CaBe2CS [P3m1, trigonal], (11-20) face, thickness t = 6.9 Å | DFT (PBE) | mean distance to the nearest neighbour: 1.916 Å | distance between the film's outermost nuclei: 5.731 Å | shortest distance between two atoms: 1.666 Å
HfZrN [Cmmm, orthorhombic], (100) face, thickness t = 3.7 Å | DFT (r2SCAN) | mean distance to the nearest neighbour: 2.193 Å | distance between the film's outermost nuclei: 2.808 Å | shortest distance between two atoms: 2.157 Å